DFT results

crystal & space group & system & functional & remark & result \\
\hline
Y$_{4}$Hf$_{3}$ & I4/mmm, tetragonal & under biaxial strain of +2% in the (001) plane & PET-OMat-S (machine-learned potential) & - & strain energy per atom 3.976 meV per atom; average in-plane stress (σ$_{xx}$ + σ$_{yy}$)/2 (tensile > 0) 1.111 GPa \\
SrPtF$_{6}$ & Fm$\bar{3}$m, cubic & under biaxial strain of +1.5% in the (001) plane & SevenNet-0 (machine-learned potential) & - & strain energy per atom 3.963 meV per atom; average in-plane stress (σ$_{xx}$ + σ$_{yy}$)/2 (tensile > 0) 1.903 GPa \\
Pb$_{4}$CdS$_{4}$Te & I4/m, tetragonal & +1% [100] uniaxial strain & GGA-PBEsol & - & strain energy per atom 0.548 meV per atom; σ$_{uniaxial}$ (tensile > 0) 0.721 GPa \\
pyrochlore Bi$_{2}$Sn$_{2}$O$_{7}$ & Fd$\bar{3}$m, cubic & under biaxial strain of -2% in the (110) plane & PET-OMAD-S (machine-learned potential) & - & strain energy per atom 9.338 meV per atom; average in-plane stress (σ$_{xx}$ + σ$_{yy}$)/2 (tensile > 0) -5.590 GPa \\
Cu$_{2}$HgSiS$_{2}$TeSe & P1, triclinic & (001)-plane biaxial strain: -4.5%, cell clamped out of plane & GGA-PBEsol & - & strain energy per atom 47.62 meV per atom; average in-plane stress (σ$_{xx}$ + σ$_{yy}$)/2 (tensile > 0) -8.419 GPa \\
RhCo7 & Fm-3m & +4.5% biaxial strain in the (001) plane & PET-OMat-S (machine-learned potential) & - & strain energy per atom 24.83 meV per atom; average in-plane stress (σ$_{xx}$ + σ$_{yy}$)/2 (tensile > 0) 7.069 GPa \\
Hf$_{3}$NbO$_{8}$ & Cmmm, orthorhombic & -1% [001] uniaxial strain & MACE-MPA-0 (machine-learned potential) & - & strain energy per atom 0.696 meV per atom; σ$_{uniaxial}$ (tensile > 0) -2.072 GPa \\
TiCu2Al & P63/mmc & +1.5% biaxial strain in the (0001) plane, other dimensions held & PET-OMat-S (machine-learned potential) & - & strain energy per atom 6.120 meV per atom; average in-plane stress (σ$_{xx}$ + σ$_{yy}$)/2 (tensile > 0) 4.452 GPa \\
1T-PtS$_{2}$ & - & under biaxial strain of +1% in the (10$\bar{1}$0) plane & GFN1-xTB (tight binding) & - & strain energy per atom -196.3 meV per atom; average in-plane stress (σ$_{xx}$ + σ$_{yy}$)/2 (tensile > 0) 2.480 GPa \\
Ag$_{2}$GeS$_{3}$ & Cmc2$_{1}$, orthorhombic & -2.4% [010] uniaxial strain & GGA-PBEsol & - & strain energy per atom 1.999 meV per atom; σ$_{uniaxial}$ (tensile > 0) -1.166 GPa \\
Cd$_{2}$Zn$_{4}$S$_{5}$Te & P3, trigonal & (0001)-plane biaxial strain: -4.5%, cell clamped out of plane & Stillinger-Weber (force field) & - & strain energy per atom 58.60 meV per atom; average in-plane stress (σ$_{xx}$ + σ$_{yy}$)/2 (tensile > 0) -9.821 GPa \\
Ti$_{4}$RuFe$_{3}$ & I4/mmm, tetragonal & under biaxial strain of -2.25% in the (001) plane & SevenNet-l3i5 (machine-learned potential) & - & strain energy per atom 13.79 meV per atom; average in-plane stress (σ$_{xx}$ + σ$_{yy}$)/2 (tensile > 0) -7.500 GPa \\
PtNi$_{4}$Al$_{5}$ & P4/m, tetragonal & under biaxial strain of -1% in the (001) plane & EAM (force field) & doubtful: it relaxed to a cell whose proportions differ from the given one's by over 8% & strain energy per atom 0.265 meV per atom; average in-plane stress (σ$_{xx}$ + σ$_{yy}$)/2 (tensile > 0) -0.299 GPa \\
rhombohedral WS$_{2}$ & - & +0.5% [1$\bar{1}$00] uniaxial strain & GFN1-xTB (tight binding) & doubtful: it relaxed to a cell whose proportions differ from the given one's by over 8% & strain energy per atom 0.261 meV per atom; σ$_{uniaxial}$ (tensile > 0) 0.976 GPa \\
Ca2SnO4 & Pbam & +2% biaxial strain in the (100) plane & GGA-PBEsol & - & strain energy per atom 7.844 meV per atom; average in-plane stress (σ$_{xx}$ + σ$_{yy}$)/2 (tensile > 0) 4.894 GPa \\
La₃AuN₃ & P4/mmm & uniaxially strained by +0.75% along [100] & PET-OMAD-S (machine-learned potential) & - & strain energy per atom 0.378 meV per atom; σ$_{uniaxial}$ (tensile > 0) 0.910 GPa \\
TiRh7 & Fm-3m & +2% biaxial strain in the (110) plane & GFN1-xTB (tight binding) & - & strain energy per atom 13.32 meV per atom; average in-plane stress (σ$_{xx}$ + σ$_{yy}$)/2 (tensile > 0) 6.656 GPa \\
SrCd$_{2}$As$_{2}$ & P$\bar{3}$m1, trigonal & -0.8% [0001] uniaxial strain & TPSS & - & strain energy per atom 0.355 meV per atom; σ$_{uniaxial}$ (tensile > 0) -0.533 GPa \\
PdNiSn4 & P4/mmm & +2.25% uniaxial strain along [001], other dimensions held & SevenNet-l3i5 (machine-learned potential) & - & strain energy per atom 3.418 meV per atom; σ$_{uniaxial}$ (tensile > 0) 2.135 GPa \\
ScSb$_{3}$Se$_{4}$Te$_{2}$ & - & two-dimensional crystal, uniaxial ΔL/L$_{0}$ = +1% along the in-plane direction orthogonal to a shortest lattice vector & MACE-MPA-0+D3(BJ) (machine-learned potential) & - & strain energy per atom 0.483 meV per atom; 2D uniaxial stress σ (positive in tension) 0.542 N/m \\
Cs$_{2}$CrBr$_{6}$ & Fm$\bar{3}$m, cubic & +3% [110] uniaxial strain & PET-OMat-S (machine-learned potential) & - & strain energy per atom 0.839 meV per atom; σ$_{uniaxial}$ (tensile > 0) 0.247 GPa \\
NaCl-type SnSe & - & under biaxial strain of +2.25% in the (111) plane & revM06 & - & strain energy per atom 3.625 meV per atom; average in-plane stress (σ$_{xx}$ + σ$_{yy}$)/2 (tensile > 0) 1.400 GPa \\
SnBr$_{2}$ & Pnma, orthorhombic & +1.5% [001] uniaxial strain & rev-vdW-DF2 & - & strain energy per atom 0.180 meV per atom; σ$_{uniaxial}$ (tensile > 0) 0.130 GPa \\
AgAlS$_{2}$ & Pna2$_{1}$, orthorhombic & +3% axial strain along [001] at fixed cross-section & r²SCAN & - & strain energy per atom 7.023 meV per atom; σ$_{uniaxial}$ (tensile > 0) 3.475 GPa \\